Calculated properties

At the PBEsol ΔSCF on r2SCAN+rVV10 geometries level, an O atom (in C4H11O2Si; bonded to C and Si) of the adsorbed product of the step O-Si(nPr)(OMe)2* + H2O → O-Si(nPr)(OH)(OMe)* + MeOH (earlier: Si(nPr)(OMe)3 binds at O-H and loses OMe as MeOH) on amorphous SiO2 with 4.1 OH per nm² (coverage 0.69 per nm²) (remark: its lab check passed, but had no case like this; one small patch, and a learned potential made the glass; the surface is metastable, as it has a lower form; the product may have lower forms) shows an O 1s core-level binding energy (CLBE, from the surface's pre-adsorption vacuum level, aligned to one measured peak) of 537.85 eV and an E_B(O 1s) − E_B(substrate O 1s) of -0.31 eV.
At the HSE06 ΔSCF on r2SCAN+rVV10 geometries level, a surface O atom (bonded to H and 2 Al, and to Ru of the adsorbate; donating 2 H bonds to O; level with the adsorbate-free surface's top heavy atom; one of 2 alike) beside the adsorbed product of the step O-H* + RuCp2 → O-Ru(C5H5)* + CpH on hydroxylated α-Al2O3(0001), with 15.3 bridging OH per nm² (coverage 0.73 per nm²) (remark: its lab check passed, but had no case like this; the product may have lower forms) shows an O 1s core-level binding energy (CLBE, from the surface's pre-adsorption vacuum level, aligned to one measured peak) of 535.58 eV and an E_B(O 1s) − E_B(substrate O 1s) of 1.42 eV.
At the HSE06 ΔSCF on r2SCAN+rVV10 geometries level, a surface O atom (bonded to 3 Hf, and to Ti of the adsorbate; 1.3 Å below the adsorbate-free surface's top heavy atom) beside the adsorbed product of the step O-H* + Ti(OiPr)4 → O-Ti(OiPr)3* + iPrOH on hydroxylated monoclinic HfO2(-111), with 2.3 terminal OH and 2.3 bridging OH per nm² (coverage 0.76 per nm²) (remark: its lab check passed, but had no case like this; the product may have lower forms) shows an O 1s core-level binding energy (CLBE, from the surface's pre-adsorption vacuum level, aligned to one measured peak) of 535.14 eV and an E_B(O 1s) − E_B(substrate O 1s) of -0.06 eV.
According to r2SCAN ΔSCF on r2SCAN+rVV10 geometries, a surface O atom (bonded to Zn, and to Ta of the adsorbate; 0.3 Å below the adsorbate-free surface's top heavy atom) beside the adsorbed product of the step Ta(NMe2)5 → Ta(NMe2)4* + NMe2* on pristine am-InGaZnO4 surface (adsorbed at a surface density of 0.86 × 10¹⁴ per cm²) (remark: its lab check passed, but had no case like this; one small patch, and a learned potential made the glass; the product may have lower forms) has an O 1s core-level binding energy (CLBE, from the surface's pre-adsorption vacuum level, aligned to one measured peak) of 535.70 eV, an E_B(O 1s) − E_B(substrate O 1s) of -0.33 eV, an initial-state component of the O 1s binding energy shift with respect to the substrate line of -0.18 eV and a final-state (screening) contribution to the O 1s binding energy shift from the substrate line of -0.15 eV.
According to PBEsol ΔSCF on r2SCAN+rVV10 geometries, an O atom (in CH2O; bonded to C, and to 2 Ru of the surface) of the adsorbed product of the step OMe* → H2C=O* + H* (earlier: OMe is adsorbed alone) on clean Ru(0001) surface (adsorbed at a surface density of 0.99 × 10¹⁴ per cm²) (remark: the product may have lower forms) has a BE(O 1s) relative to the Fermi edge with single-line experimental calibration of 530.88 eV.